First-principles data

An ordered monolayer of the sulfonic acid C18H38O3S (R-SO3H → RSO3* + ½ H2, R = octadecyl) on clean copper (100) surface (molecular coverage 5.26 nm⁻², 2 per periodic cell) was studied in BEEF-vdW on rev-vdW-DF2 geometries (remark: this kind of calculation missed its lab check; such changes were mostly too negative), where its work function difference (coated minus uncoated) equals -0.42 eV.